Simulation summary

Formula & Space group & Functional & Remark & Energy of mixing ΔE_mix (reference states: Ba2LaTaO6 and Sr2LaTaO6, both in space group C2/m) [meV atom⁻¹] \\
\hline
Ba1 La1 O6 Sr1 Ta1 & No. 8 & optB88-vdW & doubtful: the cell and its end members may not have kept one structure & 5.768 \\